DFT results

| Compound | Symmetry | Case | Functional | Result | expt. |
|---|---|---|---|---|---|
| MgLiAs | #166 | - | r²SCAN+rVV10 | crystal density 3.00 g cm⁻³; E_hull (compound itself excluded from the hull) 11 meV atom⁻¹; cohesive energy 3.04 eV/atom | - |
| rubidium tribromide (RbBr3) | #62 | - | r²SCAN+rVV10 | crystal density 3.97 g cm⁻³; E_hull (compound itself excluded from the hull) -47 meV atom⁻¹; cohesive energy 2.38 eV/atom | - |
| rhodium(III) oxide hydroxide (RhO(OH)) | #19 | spin-restricted | r2SCAN | crystal density 6.89 g cm⁻³; cohesive energy 4.38 eV/atom | - |
| Ru3Ta | #194 | - | PBE | crystal density 13.57 g cm⁻³; cohesive energy 7.28 eV/atom; Fermi-level density of states 1.33 per eV per atom | - |
| Rb2Ni2Br3Cl3 | P63/mmc | - | r²SCAN+rVV10 | crystal density 4.09 g cm⁻³; E_hull (compound itself excluded from the hull) 29 meV atom⁻¹; cohesive energy 3.39 eV/atom | - |
| CrCs2S3 | #12 | - | r2SCAN | crystal density 3.38 g cm⁻³; E_hull (compound itself excluded from the hull) -11 meV atom⁻¹; cohesive energy 3.50 eV/atom | - |
| potassium hexahydroxostannate(IV) (K2Sn(OH)6) | #148 | - | PBE | crystal density 2.99 g cm⁻³; E_hull (compound itself excluded from the hull) -28 meV atom⁻¹; cohesive energy 3.82 eV/atom | density 3.2 g/cm³ (trigonal) |
| tungsten(VI) oxytetrafluoride (WOF4) | #2 | - | r²SCAN+D4 | crystal density 5.30 g cm⁻³; E_hull (compound itself excluded from the hull) 40 meV atom⁻¹ | WOF4 (monoclinic, C2/m): density 5.07 g/cm³ |